Simulation summary

Within DFT (r2SCAN), Ti2WMoCo8 (P3m1) (+1.8% shear strain between [0001] and [1-100]) (remark: doubtful) is found to have a total magnetic moment per atom of 0.96 μ_B/atom.
Within hybrid DFT (HSE06), AlCoNi (P3m1) (remark: doubtful: the cell isn't fully relaxed) is found to have a total magnetic moment per atom of 0.87 μ_B/atom.
KSmO2 (R-3m) (+1.5% uniaxial strain along [11-20]) was studied in hybrid DFT (HSE06), where its total magnetic moment per atom equals 1.25 μ_B/atom.
Li5MgMn3Ni3 (Imm2) was studied in DFT-PBEsol, where its total magnetic moment per atom equals 1.04 μ_B/atom.
Cl2CrF4La (I4/mmm) (biaxial ε_∥ = -1%, (001) plane) was studied in DFT (LDA), where its total magnetic moment per atom equals 0.38 μ_B/atom.
Co3Zr (Pm-3m) was studied in DFT-PBEsol, where its total magnetic moment per atom equals 0.66 μ_B/atom.
Within r2SCAN+rVV10, Cl6CrInSn (P3) (applied [1-100]–[11-20] shear of +3%) is found to have a total magnetic moment per atom of 0.33 μ_B/atom.
FeIrTi2 (P4/mmm) was studied in vdW-DF2, where its total magnetic moment per atom equals 0.15 μ_B/atom.
RbRuO3 (P21/c) was studied in hybrid DFT (HSE06) (remark: not the ground state; doubtful), where its total magnetic moment per atom equals 0.20 μ_B/atom.
CoCuFeNi (Pmm2) (biaxial ε_∥ = +3%, (001) plane) was studied in DFT (r2SCAN), where its total magnetic moment per atom equals 1.33 μ_B/atom.
Within DFT (r2SCAN), Sc2IrCo (Fm-3m) is found to have a total magnetic moment per atom of 0.10 μ_B/atom.
CdCu4O8Zn (F-43m) was studied in DFT (LDA), where its total magnetic moment per atom equals 0.00 μ_B/atom.
AuCrSe4 (P2/m) (spin spiral, turn angle 120°) was studied in DFT (LDA), where its total magnetic moment per atom equals 0.00 μ_B/atom.
Within HSE12s, CoS2Zn (P-4m2) is found to have a total magnetic moment per atom of 0.00 μ_B/atom.
CrCu2Se4Si (Pmn21) was studied in DFT-PBEsol, where its total magnetic moment per atom equals 0.50 μ_B/atom.
Within DFT-PBEsol, Fe2MnNi5 (I4/mmm) (biaxial ε_∥ = -2%, (001) plane) is found to have a total magnetic moment per atom of 1.37 μ_B/atom.
CoMo5Ta2 (Pmmm) was studied in HISS, where its total magnetic moment per atom equals 0.22 μ_B/atom.
MnCuCo4Sn2 (P4/mmm) (+1.5% biaxial strain in the (001) plane, other dimensions held) was studied in DFT (LDA), where its total magnetic moment per atom equals 0.64 μ_B/atom.
Within hybrid DFT (HSE06), FeI3Rb (P63/mmc) (spin spiral, turn angle 90°) is found to have a total magnetic moment per atom of 0.00 μ_B/atom.
Within DFT-PBEsol, CaFeO6Te (P312) (++− spin pattern) is found to have a total magnetic moment per atom of 0.07 μ_B/atom.
Within DFT (LDA), Co2PdPt (P4/mmm) (spins antiparallel between neighbouring (100) planes) is found to have a total magnetic moment per atom of 0.00 μ_B/atom.
CoMn2Si (F-43m) was studied in DFT (LDA) (remark: doubtful), where its total magnetic moment per atom equals 0.75 μ_B/atom.
Within DFT (r2SCAN), Co5Ir2Pt3 (P3m1) (biaxial ε_∥ = +1.5%, (0001) plane) is found to have a total magnetic moment per atom of 1.16 μ_B/atom.
Within DFT (r2SCAN), MnNiGe (P63/mmc) is found to have a total magnetic moment per atom of 1.29 μ_B/atom.
Within DFT (r2SCAN), CrF6Hf (I4/mmm) (spins antiparallel between neighbouring (001) planes) is found to have a total magnetic moment per atom of 0.00 μ_B/atom.
Within optPBE-vdW, Hf2VSe4Te2 (P3m1) (on the lattice of Mo2VSe4Te2) is found to have a total magnetic moment per atom of 0.11 μ_B/atom.
Co2Rh3Ru (P3m1) was studied in mTASK, where its total magnetic moment per atom equals 0.82 μ_B/atom.
MnSe4TiV (Cm) (spin spiral, turn angle 90°) was studied in WC, where its total magnetic moment per atom equals 0.00 μ_B/atom.
EuGeTc (Pnma) was studied in PBE+U, where its total magnetic moment per atom equals 2.28 μ_B/atom.
AgF6Ru (P-31c) (at a pressure of 5 GPa) was studied in DFT-PBEsol, where its total magnetic moment per atom equals 0.38 μ_B/atom.
Co2Ru3 (I4/mmm) (ε_[001] = +1.2%, uniaxial) was studied in DFT (r2SCAN) (remark: doubtful: it relaxed to a cell whose proportions differ from the given one's by over 8%), where its total magnetic moment per atom equals 1.03 μ_B/atom.
Within DFT (LDA), CoHfPd (I4mm) is found to have a total magnetic moment per atom of 0.29 μ_B/atom.